DFT results

| Formula | Symmetry | Functional | Effective mass of holes at an angle of 15° to [10−1] [mₑ] | b-axis hole effective mass [mₑ] | Effective mass of holes at an angle of 7° to [101] [mₑ] |
|---|---|---|---|---|---|
| LiSO3Cl | C2/m | r2SCAN+rVV10 | 2.8 | 4.0 | 24 |